HSE06, on r2SCAN+rVV10's cells run on sodium lutetium sulfide (R-3m) finished: HSE06 band gap change under 1% in-plane tensile strain = 98 meV
HSE06, on r2SCAN+rVV10's cells run on Pb2SeCl2 (P-3m1) finished: HSE06 band gap change under 1% in-plane tensile strain = -45 meV